[r2SCAN] cubic BaSrAlRuO₆(311) slab in F-43m, No. 216 (remark: may be polar): surface formation energy = 1.44 J m-2
[r2SCAN+rVV10] monoclinic AgCo₂InTe₆ in Cm, No. 8: E_f = -0.10 eV atom⁻¹
[r2SCAN+rVV10] alpha-GeSe: calculated density = 5.32 g/cm3, cohesive energy of the solid = 3.59 eV atom⁻¹ [experimental value: density 5.6 g/cm³ (orthorhombic, 298 K), cohesive energy 642 kJ/mol, or 3.33 eV per atom (heats of formation)]
[r2SCAN+rVV10] Tl2Hg2Cd4Te7 in Cm: G-modulus = 12 GPa, E = 32 GPa